Computed values

A surface O atom (bonded to H and Hf, and to Ga of the adsorbate; 0.1 Å above the adsorbate-free surface's top heavy atom) beside the adsorbed product of the step O-H* + GaEt3 → O-GaEt2* + C2H6 on hydroxylated m-HfO<sub>2</sub>(-111) slab with 2.3 singly coordinated and 2.3 bridge-bonded OH groups per nm² of surface (at a coverage of 0.76/nm²) was studied in r²SCAN on r²SCAN+rVV10 geometries (remark: the product may have lower forms), where its Bader charge on O in the ground state equals -1.32 e and its atoms-in-molecules (AIM) charge on O with the core vacancy present and its charge counted equals -0.83 e.
A surface O atom (bonded to Si, and to Al of the adsorbate; 0.7 Å below the adsorbate-free surface's top heavy atom; one of 2 alike) beside the adsorbed product of the step O-H* + (O)2AlMe* → (O)3Al* + CH4 (earlier: AlMe3 monomer binds at O-H and loses Me as CH4, then the grafted group loses Me as CH4 to another O-H) on amorphous SiO<sub>2</sub> with 4.1 OH groups/nm² (at a coverage of 0.69/nm²) was studied in r²SCAN on r²SCAN+rVV10 geometries (remark: one small patch, and a learned potential made the glass; the surface is metastable, as it has a lower form; the product may have lower forms), where its Bader charge on O in the ground state equals -1.61 e, its atoms-in-molecules (AIM) charge on O with the core vacancy present and its charge counted equals -0.88 e and its initial-state O 1s CLS range over like atoms (max − min) equals 0.14 eV.